HSE06 run on O interstitial close to the Si(001)/HfSiO₄ interface, 7.1 Å into the amorphous HfSiO4 from interface 2, the lower (001) face of Si against HfSiO4, bonded to 1 Hf + 1 O at charge 0, bonded to 1 Hf + 1 Si at charge -2 (remark: one site in one model; one charge is only metastable; this method missed its lab check) finished: 0/-2 trap level above the silicon valence band edge = -1.46 eV, E_CBM(Si) − ε(0/-2) = 2.58 eV, E(0/-2) − EV, with EV of amorphous HfSiO₄ = 1.70 eV, EC − Et (0/-2, a-HfSiO₄) = 4.20 eV